Ag₃MnS₄ in I-42m, (100) face, slab thickness = 5.6 Å
functional: hybrid DFT (HSE06)
magnetic moment: 0.25 μ_B/atom

SrFeCoSi2, (100) film, about 12 Å thick, with Ba for the outermost Sr
functional: DFT-PBEsol
magnetic moment: 0.15 μ_B/atom